Simulation summary

Au2SrO4 (space group I4_1/a) (T = 300 K) was studied in r²SCAN, where its median mean free path Λ of thermal energy carriers equals 83 nm, its median vg of heat-carrying phonons equals 2.3 km/s and its median lifetime of heat-carrying phonons equals 32 ps. Within r2SCAN+rVV10, ZnIn2SnSb4 (space group I-42m) (at 600 K) is found to have a median mean free path Λ of thermal energy carriers of 94 nm, a median vg of heat-carrying phonons of 1.9 km/s and a median lifetime of heat-carrying phonons of 45 ps. Sn3Ba2O8 (space group C2/m) (T = 600 K) was studied in r²SCAN, where its median mean free path Λ of thermal energy carriers equals 28 nm, its median vg of heat-carrying phonons equals 2.6 km/s and its median lifetime of heat-carrying phonons equals 9.3 ps. silver (space group Fm-3m) (T = 300 K) was studied in r²SCAN, where its median mean free path Λ of thermal energy carriers equals 5.0 nm, its median vg of heat-carrying phonons equals 1.8 km/s and its median lifetime of heat-carrying phonons equals 2.4 ps. Within r²SCAN, strontium yttrium oxide (space group Fd-3m) (T = 600 K) is found to have a median mean free path Λ of thermal energy carriers of 49 nm, a median vg of heat-carrying phonons of 3.0 km/s and a median lifetime of heat-carrying phonons of 13 ps. Within r²SCAN, Ca2YbRuO6 (space group P21/c) (at 300 K) is found to have a median mean free path Λ of thermal energy carriers of 38 nm, a median vg of heat-carrying phonons of 3.2 km/s and a median lifetime of heat-carrying phonons of 8.6 ps. La2SeSF2 (space group P4mm) (at 600 K) was studied in r²SCAN, where its median mean free path Λ of thermal energy carriers equals 9.6 nm, its median vg of heat-carrying phonons equals 2.5 km/s and its median lifetime of heat-carrying phonons equals 3.5 ps. Within r²SCAN, ordered Ga1.5Al0.5O3 (space group P-1) (T = 300 K) is found to have a median mean free path Λ of thermal energy carriers of 100 nm, a median vg of heat-carrying phonons of 4.1 km/s and a median lifetime of heat-carrying phonons of 20 ps. Within r²SCAN, Cu3VSeS3 (space group R3m) (at 300 K) is found to have a median mean free path Λ of thermal energy carriers of 120 nm, a median vg of heat-carrying phonons of 2.2 km/s and a median lifetime of heat-carrying phonons of 48 ps. Within r²SCAN, SnCoS (space group P2_1/c) (T = 300 K) is found to have a median mean free path Λ of thermal energy carriers of 150 nm, a median vg of heat-carrying phonons of 3.2 km/s and a median lifetime of heat-carrying phonons of 40 ps. MoLaO4 (space group Cmcm) (T = 600 K) was studied in r2SCAN+U, where its median mean free path Λ of thermal energy carriers equals 7.9 nm, its median vg of heat-carrying phonons equals 2.9 km/s and its median lifetime of heat-carrying phonons equals 2.9 ps. tribarium diantimonide (space group P-3m1) (T = 600 K) was studied in r2SCAN+rVV10, where its median mean free path Λ of thermal energy carriers equals 9.2 nm, its median vg of heat-carrying phonons equals 1.6 km/s and its median lifetime of heat-carrying phonons equals 5.0 ps.